Computed values

[r2SCAN-D4//ωB97X-D3(BJ)] gaseous Fe(C6H6)(C4H6), name: (benzene)(butadiene)iron (remark: not checked against measurements; the double hybrid and the other functionals disagree; the ion is at best metastable): adiabatic electron affinity = -0.08 eV, anion vertical detachment energy = 1.31 eV
[r2SCAN on HSE06 geometries] tetragonal strontium titanate [I4/mcm, tetragonal], Ir replacing Ti, charge 0, spin 1/2, about C1 symmetry, nucleus: O with 2 Ti at 1.89 to 2.03 Å and 2 Sr at 2.67 to 2.69 Å, 4.26 Å from the atom with the most spin (remark: some of the distortion may be the host's own; in a test radical the isotropic part was over 25% off the all-electron value): isotropic ¹⁷O hyperfine coupling a = -1.83 MHz, axial ¹⁷O hyperfine coupling b (A∥ = a + 2b) = -1.65 MHz
[DFT-PBEsol] a 5-atom Pd cluster on bare cubic TaN(100), distorted, lowest flat-lying form (remark: a soft, vacancy-free slab, unlike the real crystal): shortest Pd-Pd distance within the cluster = 2.62 Å, shortest distance to a surface Ta atom = 2.49 Å, net Bader charge on the cluster = -1.91 e, net Hirshfeld spin moment on the cluster = 0.0 μB, adhesion energy against the free cluster frozen in this shape (positive if bound) = 11.13 eV
[ωB97M-V//r2SCAN+rVV10] HfF4(100) with one added HfF4 unit, ligand transfer F* + Sn(acac)2 → acac* + SnF(acac), which hands acac to the added Hf atom (originally bonded to 6 F), 1.52 nm² cell (remark: r2SCAN+rVV10 missed its lab check on barriers; a lower path may exist; a more strongly bound state lies off this path): overall barrier (largest rise from any state to a later one, desorption included) = 1.54 eV
[harmonic transition-state theory on rev-vdW-DF2] the reaction TiCp2* → Ti(Cp)* + (Cp)* on Si/Ti-terminated Ti5Si3(0001) (remark: this method missed its lab check on barriers; the program warned about an electronic state): log10 of the forward rate constant in s⁻¹ (200 °C) = 5.3, log10 of the forward rate constant in s⁻¹ (300 °C) = 6.7, log10 of the forward rate constant in s⁻¹ (400 °C) = 7.7, log10 of the backward rate constant in s⁻¹ (300 °C, per site at unit coverages) = 5.6
[HISS] vacant O site near the interface of the HfO2/SiO2 stack on the (001) face of Si, 1.8 Å into the amorphous HfO2 from interface 3, the second interface of SiO2 with HfO2, at a site bonded to 3 Hf, Fermi level at the VBM of Si, against O2 molecules (remark: one site in one model; a lower structure may be missing; not checked against measurements): formation energy (charge +2) = 4.60 eV
[a mean-field microkinetic model on rev-vdW-DF2 (worse than guessing on published processes)] thermally activated (plasma-free) ALD of Mo5Si3 on Mo5Si3(110) with Si termination, exposures in the order MoO2Cl2, Si2Cl6, H2, doses: 10 Pa for 2 s then 100 Pa for 10 s then 100 Pa for 10 s, with 5 s purges (remark: this model missed its lab check; saturation is unsure, as dense layers rebuild the surface; no growth of Mo5Si3, with solid SiO2 favoured; that may be false, as this functional puts deposition too far uphill): net Mo growth per cycle (400 °C) = 0.00 atoms/nm², net Si growth per cycle (400 °C) = 0.00 atoms/nm²
[DD-PBE0 on HSE06 geometries] 4H-silicon carbide, F–Cl defect pair (F_i–Cl_C), 4H polytype, charge -1, spin 1/2, on the hexagonal site of C, about C1 symmetry, nucleus: F with 1 Si at 1.77 Å, part of the defect, 2.84 Å from the atom with the most spin: isotropic ¹⁹F hyperfine coupling a = -2.39 MHz, axial ¹⁹F hyperfine coupling b (A∥ = a + 2b) = 1.23 MHz, net spin on the atom (in its Voronoi cell) = 0.004 electrons